Calculated properties

r2SCAN gives Zr5Si3 on InAlAs2(001) an interface energy E_int of 0.148 J m-2.